We ran DFT (PBEsol) on MnFe$_3$B$_4$ [#12] and found that its density of states within about 0.4 eV of the Fermi level is 0.663 states/eV per atom, its spin polarisation near the Fermi level is -36.30 %, its largest spin moment on one atom is 1.639 μB and its energy relative to the Pmm2 order is -3.214 meV/atom.